| formula | case | method | remark | result |
|---|---|---|---|---|
| bare Mo(110) vs. a-HfO₂ (6.7 OH/nm²) | initial uptake of tetrakis(dimethylamido)hafnium after the inhibitor pyridine (100 Pa; a layer with a one-molecule gap in each cell wherever it stays), precursor supplied at 10 Pa | transition-state theory on r2SCAN+rVV10 (no better than guessing on published processes) | this method missed its lab check on sticking probabilities; first steps on ideal surfaces, not a film's selectivity; one patch of a glass that a learned potential made; this approach missed its lab check on selectivity; uptake on Mo(110) may be too high | decadic logarithm of the uptake rate ratio r(Mo(110))/r(HfO₂) at 150 °C -11.9; decadic logarithm of the uptake rate ratio r(Mo(110))/r(HfO₂) at 250 °C -11.6; decadic logarithm of the uptake rate ratio r(Mo(110))/r(HfO₂) at 350 °C -11.3 |
| a vacancy of O at the head-to-tail 90° domain wall on (101) in tetragonal PbTiO3 | charge +2, defect at (0.5, 0.5, 0) of the non-polar parent's cell, one defect per 89 Å² of wall | PBEsol on r2SCAN+rVV10 geometries | not checked against measurements; the periodic cell distorts the wall's potential step; uncorrected for its images' field, which can attract the wall | domain-wall binding energy of the defect (positive = bound) 0.147 eV; absolute energy difference between the two domains 0.265 eV |